Relaxed structures from a DFT study of S on C's site at the C core of the Lomer edge dislocation in SiC (F-43m)

They can include metastable forms and reference structures, such as a clean host or a free molecule. Learned potentials proposed many of the starting structures, and made any amorphous part.

The defect in the dipole's cell (C279SSi280, charge -2), relaxed in r2SCAN:
560
Lattice="15.3561 -15.482 -1.5404 15.3562 15.482 1.5401 0 0 12.3218" pbc="T T T"
Si 15.321 -13.817 0
C 16.974 -12.724 0
C 13.923 -12.649 -0.001
Si 15.752 -9.395 0
Si 18.833 -9.441 -0.001
Si 12.74 -9.321 -0.001
Si 9.726 -9.215 0.001
C 20.433 -8.357 -0.001
C 14.277 -8.267 -0.001
C 17.316 -8.306 0
C 8.186 -8.198 0.001
C 11.268 -8.213 0
Si 6.651 -5.162 0
Si 9.729 -5.162 0
Si 12.737 -5.072 0
Si 15.733 -4.992 -0.002
Si 18.828 -4.952 -0.001
Si 21.98 -4.88 0.004
Si 25.124 -4.888 -0.003
C 8.189 -4.178 0
C 5.18 -4.059 0
C 11.198 -4.059 0
C 14.166 -3.91 -0.001
C 17.218 -3.87 -0.005
C 20.343 -3.803 0
C 26.756 -3.797 -0.002
C 23.57 -3.709 0.007
Si 7.042 -1.038 0
Si 9.34 -1.037 0
Si 4.183 -0.674 0
Si 12.197 -0.672 -0.001
Si 1.131 -0.58 0
Si 15.238 -0.576 -0.002
Si 18.329 -0.507 -0.007
Si 28.738 -0.514 0.001
Si 21.56 -0.399 0
Si 25.551 -0.376 0
Si 19.343 1.902 1.344
C 15.08 -14.902 1.54
Si 14.08 -11.563 1.54
Si 17.129 -11.63 1.54
C 18.763 -10.562 1.54
C 15.668 -10.489 1.54
C 12.679 -10.375 1.54
Si 8.189 -7.184 1.54
Si 11.274 -7.19 1.54
Si 14.291 -7.198 1.54
Si 17.331 -7.195 1.541
Si 20.44 -7.207 1.539
Si 23.546 -7.212 1.539
C 6.641 -6.178 1.54
C 9.735 -6.178 1.54
C 12.778 -6.122 1.54
C 15.789 -6.086 1.54
C 18.871 -6.078 1.541
C 21.99 -6.047 1.537
Si 8.191 -3.174 1.54
Si 5.254 -3.015 1.54
Si 11.128 -3.016 1.54
Si 14.04 -2.825 1.539
Si 17.082 -2.782 1.531
Si 20.269 -2.677 1.537
Si 26.849 -2.67 1.535
C 6.774 -2.049 1.54
C 9.605 -2.049 1.54
C 3.935 -1.757 1.54
C 12.444 -1.757 1.54
C 15.456 -1.668 1.54
C 18.537 -1.615 1.536
C 21.797 -1.552 1.472
C 28.544 -1.609 1.541
C 25.359 -1.485 1.527
Si 6.242 1.439 1.54
Si 10.137 1.437 1.539
Si 3.055 1.601 1.54
Si 13.312 1.601 1.537
Si 16.378 1.665 1.528
Si 27.658 1.76 1.541
Si 22.255 2.032 1.543
Si 24.847 2.093 1.533
C 8.183 2.409 1.54
C 4.784 2.655 1.54
C 11.587 2.66 1.539
C 14.743 2.768 1.539
C 17.754 2.876 1.519
C 20.703 3.05 1.531
C 26.396 3.055 1.533
C 23.526 3.302 1.541
Si 6.624 5.948 1.539
Si 9.75 5.946 1.539
Si 12.895 6.042 1.538
Si 15.969 6.095 1.538
Si 18.987 6.165 1.538
Si 22 6.272 1.541
C 8.188 7.107 1.538
C 11.298 7.127 1.538
C 14.41 7.185 1.539
C 17.45 7.22 1.54
C 20.459 7.273 1.54
Si 18.997 10.411 1.54
Si 12.91 10.532 1.539
Si 16 10.495 1.54
C 14.52 11.624 1.54
C 17.57 11.577 1.54
Si 23.586 -2.537 1.591
Si 15.321 -13.817 3.08
C 16.974 -12.723 3.081
C 13.923 -12.649 3.081
Si 15.752 -9.395 3.081
Si 18.833 -9.44 3.081
Si 12.74 -9.321 3.081
Si 9.726 -9.215 3.08
C 20.434 -8.356 3.08
C 14.277 -8.267 3.081
C 17.316 -8.307 3.081
C 8.186 -8.198 3.08
C 11.268 -8.213 3.08
Si 6.651 -5.162 3.08
Si 9.729 -5.162 3.08
Si 12.737 -5.072 3.08
Si 15.733 -4.991 3.081
Si 18.829 -4.946 3.081
Si 21.988 -4.898 3.08
Si 25.124 -4.908 3.08
C 8.189 -4.178 3.08
C 5.181 -4.059 3.08
C 11.198 -4.06 3.08
C 14.166 -3.909 3.08
C 17.217 -3.868 3.081
C 20.352 -3.793 3.081
C 23.569 -3.767 3.08
C 26.755 -3.794 3.08
Si 7.041 -1.038 3.08
Si 9.338 -1.038 3.08
Si 22.36 -0.789 3.08
Si 4.184 -0.674 3.08
Si 12.188 -0.672 3.08
Si 1.135 -0.58 3.08
Si 15.206 -0.575 3.081
Si 18.151 -0.624 3.081
Si 28.746 -0.513 3.08
Si 25.544 -0.382 3.08
C 5.902 0.378 3.08
C 10.474 0.379 3.08
C 2.806 0.517 3.08
C 13.562 0.522 3.08
C 16.626 0.588 3.081
S 19.815 0.682 3.081
C 27.349 0.68 3.08
C 22.806 1.018 3.081
C 24.438 1.111 3.081
Si 8.186 3.58 3.08
Si 4.912 3.763 3.081
Si 11.458 3.766 3.08
Si 14.588 3.86 3.08
Si 17.626 3.949 3.081
Si 20.598 4.101 3.081
Si 26.482 4.098 3.08
Si 23.536 4.27 3.08
C 6.597 4.782 3.08
C 9.775 4.783 3.08
C 12.962 4.927 3.08
C 16.048 5.007 3.08
C 19.045 5.108 3.081
C 22.008 5.262 3.081
C 25.067 5.259 3.08
Si 11.295 8.274 3.077
Si 14.4 8.294 3.08
Si 17.44 8.289 3.08
Si 20.458 8.295 3.08
C 9.754 9.432 3.075
C 12.865 9.408 3.08
C 15.944 9.402 3.08
C 18.954 9.364 3.08
Si 14.643 12.725 3.081
Si 17.696 12.662 3.08
C 16.276 13.814 3.08
C 15.074 -14.903 4.62
Si 14.079 -11.563 4.621
Si 17.129 -11.63 4.621
C 18.763 -10.562 4.621
C 15.668 -10.489 4.621
C 12.68 -10.373 4.623
Si 8.189 -7.184 4.62
Si 11.274 -7.19 4.62
Si 14.291 -7.198 4.621
Si 17.331 -7.194 4.62
Si 20.44 -7.207 4.623
Si 23.546 -7.212 4.622
C 6.642 -6.177 4.62
C 9.735 -6.178 4.62
C 12.778 -6.122 4.621
C 15.789 -6.086 4.622
C 18.87 -6.078 4.62
C 21.99 -6.047 4.624
Si 8.191 -3.174 4.621
Si 5.254 -3.015 4.621
Si 11.128 -3.016 4.62
Si 14.04 -2.825 4.622
Si 17.083 -2.782 4.63
Si 20.267 -2.676 4.624
Si 26.849 -2.67 4.625
Si 23.587 -2.536 4.569
C 6.774 -2.049 4.621
C 9.605 -2.049 4.621
C 3.935 -1.757 4.62
C 12.444 -1.757 4.62
C 15.456 -1.667 4.621
C 18.537 -1.616 4.626
C 28.544 -1.609 4.619
C 25.359 -1.484 4.633
Si 6.242 1.439 4.621
Si 10.137 1.437 4.621
Si 3.055 1.601 4.621
Si 13.312 1.601 4.623
Si 16.379 1.666 4.633
Si 27.658 1.76 4.619
Si 22.254 2.032 4.618
Si 24.847 2.093 4.628
C 8.183 2.409 4.621
C 4.784 2.655 4.621
C 11.587 2.66 4.62
C 14.743 2.768 4.621
C 17.753 2.876 4.642
C 20.703 3.051 4.631
C 26.396 3.055 4.627
C 23.526 3.302 4.62
Si 6.624 5.948 4.621
Si 9.751 5.947 4.62
Si 12.894 6.043 4.621
Si 15.969 6.095 4.623
Si 18.987 6.165 4.623
Si 22.001 6.272 4.62
C 8.189 7.107 4.62
C 11.298 7.128 4.62
C 14.41 7.185 4.621
C 17.45 7.22 4.621
C 20.459 7.273 4.62
Si 18.998 10.411 4.62
Si 12.91 10.534 4.62
Si 16 10.495 4.62
C 14.522 11.623 4.62
C 17.571 11.577 4.62
C 21.796 -1.551 4.688
Si 19.343 1.902 4.818
Si 15.318 -13.818 6.161
C 13.919 -12.651 6.161
C 16.972 -12.724 6.161
Si 15.752 -9.395 6.161
Si 18.833 -9.441 6.161
Si 12.74 -9.32 6.162
Si 9.726 -9.213 6.161
C 20.433 -8.357 6.162
C 14.277 -8.266 6.162
C 17.316 -8.306 6.161
C 8.188 -8.195 6.162
C 11.268 -8.212 6.161
Si 6.651 -5.161 6.161
Si 9.729 -5.161 6.161
Si 12.737 -5.072 6.161
Si 15.733 -4.991 6.163
Si 18.828 -4.952 6.162
Si 21.98 -4.879 6.157
Si 25.124 -4.887 6.162
C 8.19 -4.178 6.161
C 5.181 -4.059 6.161
C 11.198 -4.059 6.161
C 14.166 -3.91 6.161
C 17.217 -3.87 6.166
C 20.342 -3.802 6.161
C 26.756 -3.796 6.162
C 23.569 -3.708 6.153
Si 7.042 -1.038 6.161
Si 9.34 -1.038 6.161
Si 4.183 -0.674 6.161
Si 12.197 -0.672 6.161
Si 1.131 -0.58 6.16
Si 15.238 -0.576 6.164
Si 18.329 -0.507 6.169
Si 28.738 -0.514 6.159
Si 21.559 -0.398 6.161
Si 25.551 -0.376 6.161
C 5.901 0.377 6.161
C 10.479 0.378 6.16
C 2.804 0.516 6.161
C 13.575 0.519 6.161
C 16.656 0.582 6.163
C 19.734 0.689 6.186
C 27.336 0.679 6.161
C 22.724 1.049 6.166
C 24.368 1.059 6.158
Si 8.186 3.58 6.161
Si 4.912 3.763 6.161
Si 11.459 3.766 6.162
Si 14.588 3.861 6.165
Si 17.62 3.955 6.188
Si 20.612 4.114 6.177
Si 26.483 4.1 6.164
Si 23.538 4.275 6.159
C 6.597 4.783 6.161
C 9.775 4.783 6.161
C 12.962 4.927 6.161
C 16.044 5.013 6.168
C 19.048 5.112 6.164
C 22.016 5.273 6.164
C 25.069 5.261 6.16
Si 11.295 8.274 6.164
Si 14.399 8.294 6.161
Si 17.44 8.289 6.162
Si 20.458 8.296 6.161
C 9.753 9.432 6.166
C 12.865 9.409 6.161
C 15.944 9.403 6.161
C 18.954 9.364 6.161
Si 14.643 12.725 6.159
Si 17.696 12.662 6.161
C 16.276 13.814 6.161
C 15.071 -14.904 7.701
Si 14.077 -11.564 7.701
Si 17.127 -11.631 7.701
C 18.762 -10.563 7.701
C 15.666 -10.49 7.701
C 12.676 -10.377 7.701
Si 8.19 -7.182 7.701
Si 11.274 -7.189 7.701
Si 14.291 -7.197 7.702
Si 17.331 -7.196 7.702
Si 20.44 -7.206 7.701
Si 23.544 -7.211 7.702
C 6.642 -6.176 7.701
C 9.736 -6.177 7.701
C 12.778 -6.122 7.701
C 15.79 -6.086 7.703
C 18.869 -6.08 7.702
C 21.991 -6.04 7.701
Si 8.191 -3.174 7.701
Si 5.253 -3.015 7.701
Si 11.13 -3.015 7.701
Si 14.046 -2.823 7.701
Si 17.098 -2.765 7.703
Si 20.257 -2.679 7.697
Si 26.831 -2.671 7.698
Si 23.549 -2.556 7.691
C 6.774 -2.049 7.701
C 9.606 -2.049 7.701
C 3.933 -1.757 7.701
C 12.448 -1.758 7.701
C 15.465 -1.669 7.701
C 18.556 -1.613 7.699
C 28.532 -1.609 7.7
C 21.768 -1.49 7.707
C 25.321 -1.483 7.701
Si 6.242 1.439 7.701
Si 10.142 1.436 7.701
Si 3.053 1.601 7.701
Si 13.323 1.599 7.702
Si 16.403 1.662 7.706
Si 19.418 1.761 7.728
Si 27.652 1.758 7.7
Si 22.246 2.069 7.702
Si 24.83 2.077 7.7
C 8.183 2.409 7.701
C 4.782 2.655 7.702
C 11.591 2.659 7.701
C 14.753 2.766 7.701
C 17.796 2.843 7.708
C 20.694 3.046 7.705
C 26.384 3.045 7.701
C 23.535 3.311 7.7
Si 6.624 5.948 7.702
Si 9.75 5.947 7.702
Si 12.895 6.043 7.703
Si 15.968 6.098 7.707
Si 18.988 6.168 7.705
Si 22.003 6.277 7.704
C 8.188 7.107 7.702
C 11.298 7.127 7.703
C 14.409 7.187 7.703
C 17.45 7.223 7.702
C 20.46 7.276 7.702
Si 18.998 10.412 7.701
Si 12.909 10.533 7.701
Si 15.999 10.496 7.701
C 14.52 11.624 7.7
C 17.57 11.577 7.701
Si 15.317 -13.818 9.241
C 13.919 -12.651 9.24
C 16.972 -12.725 9.241
Si 15.752 -9.396 9.241
Si 18.833 -9.441 9.241
Si 12.74 -9.32 9.24
Si 9.726 -9.213 9.242
C 20.434 -8.356 9.241
C 14.277 -8.267 9.24
C 17.316 -8.308 9.241
C 8.188 -8.195 9.241
C 11.268 -8.212 9.241
Si 6.651 -5.161 9.242
Si 9.729 -5.161 9.242
Si 12.738 -5.071 9.241
Si 15.736 -4.988 9.241
Si 18.825 -4.949 9.242
Si 21.97 -4.883 9.241
Si 25.119 -4.887 9.241
C 8.19 -4.178 9.242
C 5.18 -4.058 9.242
C 11.199 -4.059 9.242
C 14.167 -3.909 9.241
C 17.22 -3.864 9.242
C 20.342 -3.797 9.241
C 26.749 -3.791 9.241
C 23.548 -3.701 9.241
Si 7.042 -1.037 9.241
Si 9.341 -1.038 9.241
Si 4.182 -0.674 9.241
Si 12.201 -0.673 9.241
Si 1.128 -0.581 9.241
Si 15.247 -0.577 9.241
Si 18.345 -0.514 9.242
Si 28.734 -0.516 9.241
Si 21.551 -0.378 9.241
Si 25.535 -0.374 9.241
C 5.901 0.377 9.241
C 10.481 0.377 9.241
C 2.803 0.516 9.241
C 13.579 0.517 9.241
C 16.666 0.578 9.241
C 19.758 0.67 9.242
C 27.33 0.675 9.241
C 22.723 1.06 9.242
C 24.361 1.063 9.241
Si 8.186 3.579 9.241
Si 4.911 3.762 9.242
Si 11.462 3.765 9.241
Si 14.595 3.859 9.241
Si 17.638 3.932 9.242
Si 20.604 4.102 9.242
Si 26.477 4.095 9.241
Si 23.539 4.277 9.241
C 6.596 4.782 9.242
C 9.776 4.782 9.241
C 12.965 4.926 9.241
C 16.055 5.005 9.241
C 19.049 5.111 9.242
C 22.012 5.268 9.242
C 25.069 5.263 9.241
Si 11.292 8.276 9.242
Si 14.398 8.296 9.242
Si 17.44 8.291 9.242
Si 20.458 8.298 9.241
C 9.748 9.439 9.243
C 12.863 9.41 9.242
C 15.942 9.404 9.241
C 18.954 9.366 9.242
Si 14.636 12.725 9.24
Si 17.693 12.663 9.241
C 16.271 13.814 9.241
C 15.074 -14.903 10.781
Si 14.079 -11.563 10.781
Si 17.128 -11.631 10.781
C 18.763 -10.562 10.781
C 15.668 -10.489 10.781
C 12.68 -10.374 10.779
Si 8.189 -7.184 10.782
Si 11.274 -7.19 10.782
Si 14.291 -7.198 10.781
Si 17.331 -7.196 10.781
Si 20.44 -7.206 10.782
Si 23.545 -7.211 10.78
C 6.641 -6.177 10.782
C 9.735 -6.178 10.782
C 12.778 -6.122 10.781
C 15.789 -6.087 10.78
C 18.869 -6.08 10.781
C 21.991 -6.04 10.782
Si 8.191 -3.173 10.782
Si 5.253 -3.015 10.782
Si 11.13 -3.015 10.782
Si 14.046 -2.823 10.781
Si 17.098 -2.765 10.78
Si 20.257 -2.679 10.786
Si 26.831 -2.671 10.784
Si 23.549 -2.557 10.791
C 6.774 -2.049 10.782
C 9.606 -2.049 10.782
C 3.933 -1.757 10.782
C 12.448 -1.758 10.782
C 15.465 -1.669 10.782
C 18.557 -1.613 10.784
C 28.532 -1.609 10.782
C 21.768 -1.491 10.776
C 25.321 -1.483 10.781
Si 6.241 1.439 10.781
Si 10.142 1.436 10.781
Si 3.053 1.6 10.782
Si 13.323 1.598 10.78
Si 16.403 1.662 10.776
Si 19.419 1.761 10.756
Si 27.652 1.758 10.781
Si 22.246 2.069 10.781
Si 24.83 2.077 10.782
C 8.183 2.409 10.781
C 4.782 2.654 10.782
C 11.591 2.659 10.78
C 14.753 2.765 10.78
C 17.797 2.843 10.775
C 20.694 3.045 10.778
C 26.384 3.045 10.781
C 23.536 3.312 10.783
Si 6.624 5.948 10.781
Si 9.75 5.947 10.781
Si 12.895 6.043 10.78
Si 15.968 6.098 10.776
Si 18.988 6.168 10.778
Si 22.003 6.277 10.778
C 8.188 7.107 10.781
C 11.298 7.127 10.781
C 14.409 7.187 10.779
C 17.45 7.223 10.781
C 20.46 7.276 10.781
Si 18.997 10.412 10.782
Si 12.907 10.535 10.781
Si 15.998 10.496 10.781
C 14.517 11.625 10.781
C 17.569 11.578 10.782
C 5.901 0.377 12.322
C 10.479 0.378 12.321
C 2.804 0.516 12.322
C 13.575 0.519 12.321
C 16.656 0.582 12.32
C 19.734 0.689 12.299
C 27.336 0.679 12.321
C 22.724 1.049 12.316
C 24.368 1.059 12.325
Si 8.185 3.579 12.321
Si 4.912 3.762 12.322
Si 11.46 3.765 12.32
Si 14.589 3.86 12.317
Si 17.62 3.954 12.295
Si 20.612 4.114 12.307
Si 26.483 4.1 12.318
Si 23.538 4.275 12.324
C 6.597 4.782 12.321
C 9.775 4.783 12.321
C 12.963 4.926 12.32
C 16.045 5.012 12.314
C 19.048 5.111 12.319
C 22.016 5.273 12.319
C 25.069 5.261 12.323
Si 11.292 8.275 12.32
Si 14.399 8.294 12.32
Si 17.44 8.289 12.321
Si 20.458 8.296 12.322
C 9.748 9.438 12.319
C 12.864 9.409 12.32
C 15.943 9.403 12.321
C 18.954 9.364 12.322
Si 14.636 12.725 12.322
Si 17.693 12.663 12.322
C 16.271 13.814 12.322
